Simulation summary

- ordered Rb<sub>0.5</sub>K<sub>0.5</sub>F (#166): r2SCAN meta-GGA principal component of the electric field gradient at the rubidium site -2.27 ×10²¹ V/m², Rb-site field-gradient asymmetry parameter 0.00, magnitude of the Rb quadrupole coupling constant 7.32 MHz, position of the highest-frequency peak in the rubidium NQR spectrum 3.66 MHz, principal component of the electric field gradient at the potassium site 0.82 ×10²¹ V/m², K-site field-gradient asymmetry parameter 0.00
- TaZn<sub>2</sub>LaBa<sub>2</sub>O<sub>8</sub> (#123): r2SCAN meta-GGA principal component of the electric field gradient at the barium site 1.10 ×10²¹ V/m², Ba-site field-gradient asymmetry parameter 0.00, magnitude of the Ba quadrupole coupling constant 6.26 MHz, position of the highest-frequency peak in the barium NQR spectrum 3.13 MHz, principal component of the electric field gradient at the lanthanum site -4.67 ×10²¹ V/m², La-site field-gradient asymmetry parameter 0.00
- Y<sub>3</sub>Ca<sub>2</sub>S<sub>6</sub> (#12): r2SCAN meta-GGA principal component of the electric field gradient at the calcium site -0.34 ×10²¹ V/m², Ca-site field-gradient asymmetry parameter 0.18, magnitude of the Ca quadrupole coupling constant 0.335 MHz, position of the highest-frequency peak in the calcium NQR spectrum 0.072 MHz
- GdOI (#129): r2SCAN+rVV10 principal component of the electric field gradient at the gadolinium site 15.6 ×10²¹ V/m², Gd-site field-gradient asymmetry parameter 0.00, magnitude of the Gd quadrupole coupling constant 479 MHz, position of the highest-frequency peak in the gadolinium NQR spectrum 240 MHz, principal component of the electric field gradient at the oxygen site 0.50 ×10²¹ V/m², O-site field-gradient asymmetry parameter 0.00
- MoO<sub>3</sub> (#173): r2SCAN meta-GGA principal component of the electric field gradient at the molybdenum site -0.24 ×10²¹ V/m², Mo-site field-gradient asymmetry parameter 0.00, magnitude of the Mo quadrupole coupling constant 0.127 MHz, position of the highest-frequency peak in the molybdenum NQR spectrum 0.038 MHz, principal component of the electric field gradient at the oxygen site 3.03 ×10²¹ V/m², O-site field-gradient asymmetry parameter 0.29
- Hf4AlGeC2 (P-6m2): r2SCAN meta-GGA principal component of the electric field gradient at the aluminum site -5.06 ×10²¹ V/m², Al-site field-gradient asymmetry parameter 0.00, magnitude of the Al quadrupole coupling constant 17.9 MHz, position of the highest-frequency peak in the aluminum NQR spectrum 5.38 MHz, principal component of the electric field gradient at the germanium site -20.9 ×10²¹ V/m², Ge-site field-gradient asymmetry parameter 0.00
- CdTlNaF<sub>6</sub> (#102): r2SCAN meta-GGA principal component of the electric field gradient at the cadmium site 4.97 ×10²¹ V/m², Cd-site field-gradient asymmetry parameter 0.29
- InK<sub>2</sub>Rb<sub>3</sub>Cl<sub>6</sub> (#12): r2SCAN+rVV10 principal component of the electric field gradient at the potassium site 0.38 ×10²¹ V/m², K-site field-gradient asymmetry parameter 0.06, magnitude of the K quadrupole coupling constant 0.559 MHz, position of the highest-frequency peak in the potassium NQR spectrum 0.280 MHz, principal component of the electric field gradient at the indium site 0.63 ×10²¹ V/m², In-site field-gradient asymmetry parameter 0.64
- LiCuUTe3 (P21/m): r2SCAN+rVV10 principal component of the electric field gradient at the lithium site -0.02 ×10²¹ V/m², principal component of the electric field gradient at the copper site 0.75 ×10²¹ V/m², Cu-site field-gradient asymmetry parameter 0.44, magnitude of the Cu quadrupole coupling constant 3.98 MHz, position of the highest-frequency peak in the copper NQR spectrum 2.05 MHz
- Cs2HfSe3 (Cmcm): r2SCAN+rVV10 principal component of the electric field gradient at the cesium site -5.37 ×10²¹ V/m², Cs-site field-gradient asymmetry parameter 0.98, magnitude of the Cs quadrupole coupling constant 0.445 MHz, position of the highest-frequency peak in the cesium NQR spectrum 0.085 MHz, principal component of the electric field gradient at the hafnium site 8.41 ×10²¹ V/m², Hf-site field-gradient asymmetry parameter 0.83
- Ag<sub>2</sub>Cu<sub>4</sub>Sr<sub>3</sub> (#12): r2SCAN meta-GGA principal component of the electric field gradient at the silver site 8.70 ×10²¹ V/m², Ag-site field-gradient asymmetry parameter 0.17
- ScCrRh4In2 (P4/mmm): r2SCAN meta-GGA principal component of the electric field gradient at the scandium site -0.08 ×10²¹ V/m², Sc-site field-gradient asymmetry parameter 0.03, magnitude of the Sc quadrupole coupling constant 0.441 MHz, position of the highest-frequency peak in the scandium NQR spectrum 0.095 MHz, principal component of the electric field gradient at the chromium site 0.74 ×10²¹ V/m², Cr-site field-gradient asymmetry parameter 0.58
- BeYbH<sub>4</sub> (#15): r2SCAN meta-GGA principal component of the electric field gradient at the beryllium site -0.28 ×10²¹ V/m², Be-site field-gradient asymmetry parameter 0.89, magnitude of the Be quadrupole coupling constant 0.352 MHz, position of the highest-frequency peak in the beryllium NQR spectrum 0.198 MHz
- CuNi2Te3 (P21/m): r2SCAN+rVV10 principal component of the electric field gradient at the copper site 1.44 ×10²¹ V/m², Cu-site field-gradient asymmetry parameter 0.01, magnitude of the Cu quadrupole coupling constant 7.66 MHz, position of the highest-frequency peak in the copper NQR spectrum 3.83 MHz
- Ga<sub>2</sub>RuMg<sub>3</sub> (#71): r2SCAN meta-GGA principal component of the electric field gradient at the ruthenium site 0.60 ×10²¹ V/m², Ru-site field-gradient asymmetry parameter 0.43, magnitude of the Ru quadrupole coupling constant 6.71 MHz, position of the highest-frequency peak in the ruthenium NQR spectrum 1.95 MHz, principal component of the electric field gradient at the gallium site -6.57 ×10²¹ V/m², Ga-site field-gradient asymmetry parameter 0.38
- Y3Te2S2 (C2/m): r2SCAN+rVV10 principal component of the electric field gradient at the tellurium site -5.11 ×10²¹ V/m², Te-site field-gradient asymmetry parameter 0.49, principal component of the electric field gradient at the sulfur site -1.48 ×10²¹ V/m², S-site field-gradient asymmetry parameter 0.77, magnitude of the S quadrupole coupling constant 2.48 MHz, position of the highest-frequency peak in the sulfur NQR spectrum 1.36 MHz
- NiSrGe<sub>2</sub> (#63): r2SCAN meta-GGA principal component of the electric field gradient at the strontium site 1.98 ×10²¹ V/m², Sr-site field-gradient asymmetry parameter 0.68, magnitude of the Sr quadrupole coupling constant 14.6 MHz, position of the highest-frequency peak in the strontium NQR spectrum 2.34 MHz, principal component of the electric field gradient at the nickel site 2.66 ×10²¹ V/m², Ni-site field-gradient asymmetry parameter 0.72
- ordered Hf<sub>0.5</sub>Ti<sub>1.5</sub>As (#107): r2SCAN meta-GGA principal component of the electric field gradient at the hafnium site -18.0 ×10²¹ V/m², Hf-site field-gradient asymmetry parameter 0.00, magnitude of the Hf quadrupole coupling constant 1469 MHz, position of the highest-frequency peak in the hafnium NQR spectrum 315 MHz
- orthorhombic Mo<sub>3</sub>Lu<sub>2</sub>O<sub>12</sub>: r2SCAN meta-GGA principal component of the electric field gradient at the lutetium site 3.30 ×10²¹ V/m², Lu-site field-gradient asymmetry parameter 0.30, magnitude of the Lu quadrupole coupling constant 278 MHz, position of the highest-frequency peak in the lutetium NQR spectrum 59.1 MHz
- CrBi<sub>3</sub>O<sub>7</sub> (#20): r2SCAN+U principal component of the electric field gradient at the chromium site 1.44 ×10²¹ V/m², Cr-site field-gradient asymmetry parameter 0.41, magnitude of the Cr quadrupole coupling constant 5.24 MHz, position of the highest-frequency peak in the chromium NQR spectrum 2.69 MHz
- ZnAuMg (#194): r2SCAN meta-GGA principal component of the electric field gradient at the magnesium site -0.27 ×10²¹ V/m², Mg-site field-gradient asymmetry parameter 0.00, magnitude of the Mg quadrupole coupling constant 1.32 MHz, position of the highest-frequency peak in the magnesium NQR spectrum 0.396 MHz, principal component of the electric field gradient at the zinc site 6.28 ×10²¹ V/m², Zn-site field-gradient asymmetry parameter 0.00
- Ca7Bi3O2 (Cmmm): r2SCAN+rVV10 principal component of the electric field gradient at the oxygen site 1.41 ×10²¹ V/m², O-site field-gradient asymmetry parameter 0.94, magnitude of the O quadrupole coupling constant 0.875 MHz, position of the highest-frequency peak in the oxygen NQR spectrum 0.234 MHz
- TiMgCs<sub>2</sub>Te<sub>4</sub> (#70): r2SCAN+rVV10 principal component of the electric field gradient at the tellurium site 6.22 ×10²¹ V/m², Te-site field-gradient asymmetry parameter 0.51
- Ti4GeN2S (P-6m2): r2SCAN meta-GGA principal component of the electric field gradient at the germanium site -19.3 ×10²¹ V/m², Ge-site field-gradient asymmetry parameter 0.00, magnitude of the Ge quadrupole coupling constant 91.4 MHz, position of the highest-frequency peak in the germanium NQR spectrum 15.2 MHz, principal component of the electric field gradient at the nitrogen site 0.00 ×10²¹ V/m², principal component of the electric field gradient at the sulfur site 3.27 ×10²¹ V/m²